Simulation summary

## gallium arsenide, pair made of Sn replacing Ga and a Ga vacancy defect, charge 0, spin 1, about Cs symmetry, nucleus: As with 4 Ga at 2.45 to 2.48 Å, 4.1 Å from the atom with the most spin, mean of 2 alike
r2SCAN on HSE06 geometries results
remark: probably depends on the cell's size
quadrupole coupling eQVzz/h of ⁷⁵As: 13.6 MHz
net spin on the atom (in its Voronoi cell): 0.047 electrons